Computed values

When B1 I3 (P6$_{3}$/m) (at a pressure of 8 GPa) is calculated with PBEsol+D3, the average volume per atom is 26 A^3/atom.